{"compound": "indium gallium zinc oxide (InGaZnO4)", "space_group": "P2/m, No. 10", "system": "Al_{Zn}-O_{i} pair, Ga and Zn ordered in rows, charge -1, on the O site with 2 Ga at 1.89 to 1.90 Å and 2 Zn at 1.99 to 2.34 Å, atom: Zn with 6 O at 2.00 to 2.23 Å, 2.0 Å from the defect", "method": "r²SCAN ΔSCF", "remark": "such values missed their lab check, which had only other elements", "Zn 2p XPS chemical shift relative to the defect-free host [eV]": -0.65, "initial-state component of the zinc 2p XPS chemical shift, referenced to the defect-free host [eV]": -0.80, "final-state contribution to the Zn 2p core-level shift relative to the perfect crystal [eV]": 0.15}